Simulation summary

Q: What does GFN1-xTB (tight binding) give for RuO2 (space group P42/mnm) (+0.5% uniaxial strain along [001])?
A: The strain-induced change in total energy is 0.137 meV/atom and the uniaxial stress (tension positive) is 1.282 GPa.

Task: estimate the PW91 result for NiMn (space group R$\bar{3}$m) (remark: doubtful).
Answer: electronic density of states near the Fermi level (within about 0.2 eV) 1.638 states/eV per atom and average Fermi velocity 2.804 10⁵ m/s